According to PBEsol, Rh randomly substituted for Si in RhSi [P2₁3] (6.2 defects per 100 lattice sites, i.e. 12% of the Si sublattice) has a density of 8.93 g/cm3 and a volumetric strain with respect to the ideal crystal with an equal number of sites (error bar of at least 0.5 percentage points) of 2.1 %.

According to r²SCAN+rVV10, Er-doped polar orthorhombic HfO₂ (Pca2₁) with Er on 6.25% of cation sites and charge-compensating vacancies on 1.56% of O sites (zero pressure, one Hf₃₀Er₂O₆₃ SQS) has a density of 10.390 g/cm3 and an effective IR-active phonon frequency of 306 cm⁻¹.

At the rev-vdW-DF2 level, solid Ti(C13H14Si)(NMe2)2 (C13H14Si has SMILES c1c[cH-]c([Si]2(c3cc[cH-]c3)CCC2)c1) (molecular crystal, SG P1̄, 2 f.u./primitive cell, hypothetical packing modeled on the Zr analog) shows a density of 1.364 g/cm3.

According to r²SCAN+rVV10, Ba-doped polar orthorhombic HfO₂ (Pca2₁) with Ba on 3.12% of cation sites and charge-compensating vacancies on 1.56% of O sites ((111) epitaxial film, 0% biaxial strain, alloy modeled by one Hf₃₁BaO₆₃ SQS) has a density of 10.377 g/cm3 and an effective IR-active phonon frequency of 305 cm⁻¹.

At the PBEsol level, randomly distributed N vacancies in NTi [Fm3̄m] (12.0 defects per 100 lattice sites, i.e. 24% of the N sublattice) shows a density of 5.24 g/cm3 and a volumetric strain with respect to the ideal crystal with an equal number of sites (error bar of at least 0.5 percentage points) of -0.7 %.

According to rev-vdW-DF2, solid W(C5H5)(CF3)(CO)3 (CF3 has SMILES F[C-](F)F) (molecular crystal, space group P1, 1 formula unit per primitive cell, hypothetical packing copied from the Mo analogue) has a density of 2.662 g/cm3 and a lowest Γ-point optical phonon wavenumber of 38 cm⁻¹.

At the PBEsol level, randomly placed Ti vacancies in TiSi [Pnma] (6.2 per 100 lattice sites, or 12% of the Ti sites) shows a density of 4.05 g/cm3 and a volumetric strain with respect to the ideal crystal with an equal number of sites (error bar of at least 0.5 percentage points) of -1.3 %.

According to r²SCAN+rVV10, Ga-doped polar orthorhombic ZrO₂ (Pca2₁) with Ga on 6.25% of cation sites and charge-compensating vacancies on 1.56% of O sites ((001) epitaxial film, -2% biaxial strain, alloy modeled by one Zr₃₀Ga₂O₆₃ SQS) has a density of 6.143 g/cm3 and an effective IR-active phonon frequency of 295 cm⁻¹.

At the rev-vdW-DF2 level, solid Al(C3H9As)Cl3 (C3H9As has SMILES C[As](C)C) (molecular crystal, SG P21/m, 2 f.u./primitive cell, hypothetical packing modeled on the Ga analog) shows a density of 1.794 g/cm3, a unique-axis lattice constant of 10.113 angstrom and a lowest Γ-point optical phonon wavenumber of 41 cm⁻¹.

At the PBEsol level, randomly placed Si atoms on Ta sites in Ta2N [P-3m1] (6.1 per 100 lattice sites, or 9% of the Ta sites) (remark: many defects may have changed form on relaxing; a cell changed shape, which a film might not allow) shows a density of 14.7 g/cm3 and a volumetric strain with respect to the ideal crystal with an equal number of sites (error bar of at least 0.5 percentage points) of -0.6 %.

At the r²SCAN+rVV10 level, Zn-Ti co-doped wurtzite GaN with 16.7% Zn and 16.7% Ti on the cation sites ((0001) epitaxial film, 0% biaxial strain, alloy modeled by one Ga₃₂Zn₈Ti₈N₄₈ SQS) shows a density of 5.702 g/cm3, an effective polar phonon frequency (⊥ c) of 533 cm⁻¹ and an effective polar phonon frequency along c of 494 cm⁻¹.

At the r²SCAN+rVV10 level, the tetragonal (P42/nmc) phase of HfO₂ doped with Ni on 9.38% of cation sites, with 4.69% of the O sites vacant for charge compensation (zero pressure, one Hf₂₉Ni₃O₆₁ SQS) (remark: the tetragonal cell is distorted, and is tetragonal only on average) shows a density of 10.126 g/cm3 and an effective IR-active phonon frequency of 294 cm⁻¹.

At the PBEsol level, antisite disorder in VSi2 [P6222] (long-range order parameter 0.90, where 1 is ordered and 0 random) shows a density of 4.72 g/cm3 and a volumetric strain with respect to the ideal crystal with an equal number of sites (error bar of at least 0.5 percentage points) of 0.8 %.

According to PBEsol, randomly distributed N vacancies in NZr [Fm3̄m] (12.0 defects per 100 lattice sites, i.e. 24% of the N sublattice) has a density of 7.13 g/cm3 and a volumetric strain with respect to the ideal crystal with an equal number of sites (error bar of at least 0.5 percentage points) of 0.4 %.

According to r²SCAN+rVV10, P42/nmc HfO₂ containing 3.12 cation% La, 3.12 cation% Al and compensating vacancies on 1.56% of O sites (zero pressure, one Hf₃₀LaAlO₆₃ SQS) (remark: the tetragonal cell is distorted, and is tetragonal only on average) has a density of 10.259 g/cm3 and an effective IR-active phonon frequency of 262 cm⁻¹.

According to rev-vdW-DF2, solid Zn(C8H11N2)(tBu) (C8H11N2 has SMILES CC(C)N=Cc1ccc[n-]1) (molecular crystal, SG P21/c, 4 f.u./primitive cell) has a density of 1.352 g/cm3 and a unique-axis lattice constant of 8.752 angstrom.

At the RPBE on rescaled r²SCAN cells level, amorphous WSi2 (without spin) (remark: not checked against measurements; a learned potential made the glass) shows a density of 8.75 g/cm3.

According to rev-vdW-DF2, solid Ir(C5Me5)(C6H6) (molecular crystal, space group P-1, 4 formula units per primitive cell) has a density of 1.981 g/cm3.

According to rev-vdW-DF2, solid Ga(C10H18N3)H2 (C10H18N3 has SMILES CN(C)Cc1ccc(CN(C)C)[n-]1) (molecular crystal, SG P21/c, 4 f.u./primitive cell, hypothetical packing modeled on the Al analog) has a density of 1.349 g/cm3 and a unique-axis lattice constant of 8.860 angstrom.

According to r²SCAN+rVV10, zirconium-doped wurtzite Al₀.₇₅Sc₀.₂₅N (6.25% of the cation sites) with 2.08% compensating cation vacancies ((0001) epitaxial film, +1% biaxial strain, alloy modeled by one Al₃₂Sc₁₂Zr₃N₄₈ SQS) has a density of 3.517 g/cm3, an effective polar phonon frequency (⊥ c) of 596 cm⁻¹ and an effective polar phonon frequency along c of 436 cm⁻¹.

According to r²SCAN+rVV10, La-doped polar orthorhombic Hf₀.₅Zr₀.₅O₂ (Pca2₁) with La on 6.25% of cation sites and charge-compensating vacancies on 1.56% of O sites ((001) epitaxial film, +2% biaxial strain, alloy modeled by one Hf₁₅Zr₁₅La₂O₆₃ SQS) has a density of 7.873 g/cm3 and an effective IR-active phonon frequency of 274 cm⁻¹.

At the r²SCAN+rVV10 level, P21/c monoclinic HfO₂ with cation-site Sc (3.12%) and anion-site H (1.56%) (zero pressure, one Hf₃₁ScO₆₃H SQS) shows a density of 9.987 g/cm3 and an effective IR-active phonon frequency of 352 cm⁻¹.

At the r²SCAN+rVV10 level, hydrogenated amorphous silicon carbide (SiC:H) with 42% H (remark: the glass is a bond-switching model) shows a density of 1.98 g/cm3.

According to PBEsol, randomly distributed C vacancies in CTa [Fm3̄m] (5.8 defects per 100 lattice sites, i.e. 12% of the C sublattice) has a density of 14.7 g/cm3 and a volumetric strain with respect to the ideal crystal with an equal number of sites (error bar of at least 0.5 percentage points) of -1.1 %.